Computed values

monoclinic FeSbTe (space group P21/c, monoclinic) / r²SCAN / average phonon frequency 162 cm^-1 / Θ_D from the first moment of the phonon DOS 311 K / widest gap in the phonon density of states 26 cm^-1 / zero-point energy (ZPE) 30.1 meV/atom / specific heat capacity at constant volume c_V (T = 298 K) 0.232 J/(g K)
Ca2Ga2O5 (space group Ima2) / r²SCAN / average phonon frequency of the Ca atoms 223 cm^-1 / average phonon frequency of the Ga atoms 242 cm^-1 / average phonon frequency of the O atoms 420 cm^-1
monoclinic TiCr2S4 (space group C2/m, monoclinic) / r²SCAN / average phonon frequency of the Cr atoms 221 cm^-1 / average phonon frequency of the Ti atoms 202 cm^-1 / average phonon frequency of the S atoms 261 cm^-1
tetragonal AlGaCoO4 (space group P4122, tetragonal) / r²SCAN+U / average phonon frequency of the Co atoms 223 cm^-1 / average phonon frequency of the Ga atoms 241 cm^-1 / average phonon frequency of the Al atoms 420 cm^-1 / average phonon frequency of the O atoms 497 cm^-1
monoclinic Ir3Ba2O8 (space group C2/m, monoclinic) / r²SCAN / average phonon frequency of the Ba atoms 104 cm^-1 / average phonon frequency of the Ir atoms 185 cm^-1 / average phonon frequency of the O atoms 449 cm^-1
bytízite (Cu3SbSe3) / r²SCAN / average phonon frequency of the Cu atoms 107 cm^-1 / average phonon frequency of the Sb atoms 107 cm^-1 / average phonon frequency of the Se atoms 145 cm^-1
hexagonal Tb2OSeF2 (space group P63/m, hexagonal) / r²SCAN / average phonon frequency of the Tb atoms 134 cm^-1 / average phonon frequency of the O atoms 433 cm^-1 / average phonon frequency of the Se atoms 148 cm^-1 / average phonon frequency of the F atoms 293 cm^-1
triclinic KPrS2O8 (space group P-1, triclinic) / r²SCAN / average phonon frequency of the K atoms 135 cm^-1 / average phonon frequency of the Pr atoms 128 cm^-1 / average phonon frequency of the S atoms 687 cm^-1 / average phonon frequency of the O atoms 509 cm^-1
orthorhombic CaNi2O5 (space group Pmmn, orthorhombic) / r²SCAN+U / average phonon frequency of the Ca atoms 208 cm^-1 / average phonon frequency of the Ni atoms 288 cm^-1 / average phonon frequency of the O atoms 439 cm^-1
orthorhombic AuF2 (space group Cmce, orthorhombic) / r²SCAN+rVV10 / average phonon frequency of the Au atoms 109 cm^-1 / average phonon frequency of the F atoms 255 cm^-1
monoclinic MnKF4 (space group P21/c, monoclinic) / r²SCAN+U / average phonon frequency of the K atoms 124 cm^-1 / average phonon frequency of the Mn atoms 301 cm^-1 / average phonon frequency of the F atoms 281 cm^-1
Al5As3Se3 (space group Pmm2) / r²SCAN / average phonon frequency of the Al atoms 306 cm^-1 / average phonon frequency of the As atoms 178 cm^-1 / average phonon frequency of the Se atoms 141 cm^-1